DFT results

r²SCAN gives Y3PtN [Cmcm] a formation energy of -1.29 eV/atom. r²SCAN+rVV10 gives KNa<sub>2</sub>TlCl<sub>4</sub> [No. 10] a formation energy of -1.92 eV/atom. r²SCAN+rVV10 gives C<sub>11</sub>H<sub>16</sub>O<sub>3</sub> [No. 20] a formation energy of -0.32 eV/atom. r²SCAN predicts that Pd<sub>5</sub>AgSi [No. 123] has a formation energy of -0.35 eV/atom. r²SCAN+rVV10 gives Li2Mg[B6O7(OH)6]2·2H2O [P-1] a formation energy of -2.02 eV/atom. r²SCAN+rVV10 predicts that BaZrTe3 [Pnma] has a formation energy of -1.48 eV/atom. r²SCAN+U+rVV10 predicts that CuRuI<sub>6</sub> [No. 12] has a formation energy of -0.08 eV/atom. r²SCAN gives Ba12Rh2Au5 [C2/m] a formation energy of -0.47 eV/atom. r²SCAN gives Sr<sub>2</sub>ScRh<sub>4</sub>Sn<sub>3</sub> [No. 115] a formation energy of -0.75 eV/atom. r²SCAN gives YAu<sub>2</sub>Zn<sub>6</sub> [No. 123] a formation energy of -0.33 eV/atom. r²SCAN+rVV10 predicts that TlPHSe<sub>3</sub> [No. 12] has a formation energy of -0.20 eV/atom. r²SCAN gives Y<sub>6</sub>PtS<sub>5</sub> [No. 12] a formation energy of -2.12 eV/atom. r²SCAN predicts that Ti2S [Pnma] has a formation energy of -1.20 eV/atom. r²SCAN predicts that Hf<sub>2</sub>Mo<sub>2</sub>C<sub>3</sub> [No. 12] has a formation energy of -0.63 eV/atom. r²SCAN predicts that ThBrF<sub>3</sub> [No. 62] has a formation energy of -3.83 eV/atom. r²SCAN+rVV10 gives KCuAuBr<sub>6</sub> [No. 1] a formation energy of -0.62 eV/atom.